DFT results

monoclinic Hg₅SSe₂Te₂ in Cm
functional: PBEsol
unit cell dimension a: 7.629 Å
length of lattice vector b: 4.402 Å
unit-cell edge length c: 18.21 Å

rhombohedral WMoS₃Se in R3m, substitutional antimony on the selenium site, biaxially strained by -1.5% in the ordered crystal's own (0001) plane, 1 out of 4
functional: rev-vdW-DF2
unit cell dimension a: 3.157 Å
unit-cell edge length c: 38.47 Å
average distance from the dopant site to its 3 nearest neighbors: 2.797 Å
volume change per atom: 1.742 %

tetragonal Ir₂Cu in I4/mcm
functional: PBEsol
unit cell dimension a: 6.117 Å
unit-cell edge length c: 4.316 Å
density: 18.43 g cm⁻³
mean nearest-neighbour distance: 2.394 Å
shortest interatomic contact: 2.158 Å

monoclinic ordered AlAs₀.₂₅Sb₀.₇₅ in Cm
functional: PBEsol
unit cell dimension a: 14.17 Å
length of lattice vector b: 4.280 Å
unit-cell edge length c: 7.402 Å
density: 4.119 g cm⁻³
mean nearest-neighbour distance: 2.569 Å
β angle of the conventional unit cell: 100.1 °

rhombohedral MgSnSb₂ in R3m
functional: PBEsol
unit cell dimension a: 4.632 Å
unit-cell edge length c: 22.16 Å
density: 4.677 g cm⁻³
mean nearest-neighbour distance: 2.780 Å
shortest interatomic contact: 2.725 Å

rhombohedral GeS (germanium monosulfide) in R3m
functional: PBEsol
unit cell dimension a: 3.760 Å
unit-cell edge length c: 9.458 Å
density: 4.505 g cm⁻³
mean nearest-neighbour distance: 2.557 Å
mean Ge–neighbor distance (6 nearest neighbors): 2.689 Å
experiment: GeS (amorphous): density 3.31 g/cm³ (freshly precipitated powder)

triclinic W₆Re in P1̄
functional: PBEsol
unit cell dimension a: 2.729 Å
length of lattice vector b: 4.441 Å
unit-cell edge length c: 9.288 Å

orthorhombic CdZnSeTe in Pmm2
functional: PBEsol
unit cell dimension a: 4.250 Å
length of lattice vector b: 4.300 Å
unit-cell edge length c: 6.087 Å

Ge3SSeTe, Ga substituting for Ge (next to 3 Se) in a sheet, 1 in 12
functional: rev-vdW-DF2
unit cell dimension a: 3.850 Å
distance between the outermost atomic planes: 9.172 Å
average distance from the dopant site to its 3 nearest neighbors: 2.795 Å
ΔA_atom/A_atom: -0.052 %

monoclinic Lu₂TaNbO₈ in P2
functional: r2SCAN
unit cell dimension a: 5.064 Å
length of lattice vector b: 5.388 Å
unit-cell edge length c: 5.253 Å

orthorhombic Na₂BaSi₄ in Ima2, substitutional magnesium on the sodium site (13-fold site), 1 in every 8 substituted
functional: PBE
unit cell dimension a: 9.481 Å
length of lattice vector b: 18.14 Å
unit-cell edge length c: 8.560 Å
average distance from the dopant site to its 13 nearest neighbors: 3.520 Å
volume change per atom: -0.782 %

orthorhombic TiTaAl₂ in Pmmm, substitutional molybdenum on the tantalum site, 1 in every 8 substituted
functional: PBEsol
unit cell dimension a: 2.800 Å
length of lattice vector b: 4.081 Å
unit-cell edge length c: 5.581 Å
average distance from the dopant site to its 12 nearest neighbors: 2.809 Å
volume change per atom: -0.593 %